{"formula": "Hf3Ge2", "sg": "P4/mbm", "case": "Mo substituting for Ge, 1 in 12", "xc": "r2SCAN+rVV10", "density of states within about 0.4 eV of the Fermi level [states/eV per atom]": 0.591}
{"formula": "Mn2Au4Pd3", "sg": "C2/m", "xc": "HSE06", "remark": "not the ground state", "density of states within about 0.4 eV of the Fermi level [states/eV per atom]": 0.285, "spin polarisation near the Fermi level [%]": -10.90, "largest spin moment on one atom [μB]": 4.543}
{"formula": "Mg7In2", "sg": "P-31m, #162", "case": "neutral H at an interstitial site (H_i), 27-site supercell", "xc": "PBEsol", "density of states within about 0.4 eV of the Fermi level [states/eV per atom]": 0.393}
{"formula": "PtCu5", "sg": "Cm, #8", "case": "Co substituting for Cu (Co_Cu) (site 5 of 5), 1 of 30 replaced", "xc": "r2SCAN", "density of states within about 0.4 eV of the Fermi level [states/eV per atom]": 0.377, "spin polarisation near the Fermi level [%]": -6.19, "net spin moment of the cell [μB]": 2.23, "largest spin moment on one atom [μB]": 2.018}
{"formula": "Pt2Ga3", "sg": "C2/m, #12", "xc": "r2SCAN+SOC", "density of states within about 0.4 eV of the Fermi level [states/eV per atom]": 0.223}
{"formula": "Mg2PtPd", "sg": "Cmmm, #65", "xc": "PBEsol", "density of states within about 0.4 eV of the Fermi level [states/eV per atom]": 0.236}
{"formula": "Hf2Mo2C3Si", "sg": "P3m1, #156", "case": "Fe substituting for Mo (Fe_Mo) (site 3 of 4), 25% Fe substitution", "xc": "LAK", "density of states within about 0.4 eV of the Fermi level [states/eV per atom]": 0.388}
{"formula": "NbMoCr2C2", "sg": "P4mm, #99", "case": "neutral H at an interstitial site (H_i), 24-site supercell", "xc": "PBEsol", "density of states within about 0.4 eV of the Fermi level [states/eV per atom]": 0.642}
{"formula": "D022 VPt3", "sg": "I4/mmm, #139", "xc": "r2SCAN+D3(BJ)-ATM", "density of states within about 0.4 eV of the Fermi level [states/eV per atom]": 0.830, "spin polarisation near the Fermi level [%]": 36.73, "largest spin moment on one atom [μB]": 1.322, "expt.": "VPt3 (phase not stated): ordered moment 1 μB (for V, 1.7 K, atomically ordered)"}
{"formula": "G-phase MnAl12", "case": "Co substituting for Mn (Co_Mn), 1 of 4 replaced", "xc": "vdW-DF2", "density of states within about 0.4 eV of the Fermi level [states/eV per atom]": 0.338}
{"formula": "In9Ga2Sn", "sg": "Pmmm, #47", "case": "neutral missing Ga atom (v_Ga), 24-site supercell", "xc": "r2SCAN", "density of states within about 0.4 eV of the Fermi level [states/eV per atom]": 0.433}
{"formula": "Y5Ni2Te", "sg": "Fmmm, #69", "case": "neutral missing Ni atom (v_Ni), 32-site supercell", "xc": "HSE06", "density of states within about 0.4 eV of the Fermi level [states/eV per atom]": 0.701}
{"formula": "Nb5Pt", "sg": "P-1", "xc": "BEEF-vdW", "density of states within about 0.4 eV of the Fermi level [states/eV per atom]": 0.856}
{"formula": "V3Se2S2", "sg": "Cm, #8", "xc": "SCAN", "remark": "doubtful: the cells may be in different spin or electronic states, so their differences needn't come from the stated change", "density of states within about 0.4 eV of the Fermi level [states/eV per atom]": 0.384, "spin polarisation near the Fermi level [%]": 29.91, "largest spin moment on one atom [μB]": 1.972}
{"formula": "FeAl", "sg": "Pm-3m", "case": "Hf substituting for Fe, 1 in 16", "xc": "MGGAC", "remark": "doubtful", "density of states within about 0.4 eV of the Fermi level [states/eV per atom]": 0.477, "spin polarisation near the Fermi level [%]": -14.82, "net spin moment of the cell [μB]": 17.04, "largest spin moment on one atom [μB]": 2.180}
{"formula": "Ti4Nb4Si5Ge3", "sg": "Pm, #6", "case": "As substituting for Si (As_Si) (site 3 of 5), 1 of 10 replaced", "xc": "HSE06", "density of states within about 0.4 eV of the Fermi level [states/eV per atom]": 0.390}
{"formula": "Cr4SbSe8", "sg": "R-3m, #166", "xc": "AM05", "density of states within about 0.4 eV of the Fermi level [states/eV per atom]": 0.472, "spin polarisation near the Fermi level [%]": 87.38, "largest spin moment on one atom [μB]": 3.128}
{"formula": "B4NP2As", "sg": "Cm, #8", "xc": "HISS", "density of states within about 0.4 eV of the Fermi level [states/eV per atom]": 0.011}
{"formula": "Sr2MgIn3Al4", "sg": "P-4m2, #115", "xc": "HSE06", "density of states within about 0.4 eV of the Fermi level [states/eV per atom]": 0.224}
{"formula": "Hf2TiMoN2", "sg": "Amm2, #38", "xc": "r2SCAN", "density of states within about 0.4 eV of the Fermi level [states/eV per atom]": 0.501}
{"formula": "LaIr2SnSb", "sg": "Cmme, #67", "case": "Ge substituting for Sn (Ge_Sn), 1 of 6 replaced", "xc": "optB88-vdW", "density of states within about 0.4 eV of the Fermi level [states/eV per atom]": 0.620}
{"formula": "TiTa3Mo4", "sg": "P4/mmm, #123", "case": "neutral Mo antisite on the Ti site (Mo_Ti), 32-site supercell", "xc": "HSE06", "density of states within about 0.4 eV of the Fermi level [states/eV per atom]": 0.777}
{"formula": "TiTa3Nb2C3", "sg": "P3m1", "case": "neutral Ta-on-Nb antisite (site 1 of 2), 36-atom cell", "xc": "rMS-RPBEl", "density of states within about 0.4 eV of the Fermi level [states/eV per atom]": 0.494}
{"formula": "Hf2TaSe4Te2", "sg": "P3m1, #156", "xc": "optB88-vdW", "density of states within about 0.4 eV of the Fermi level [states/eV per atom]": 0.340}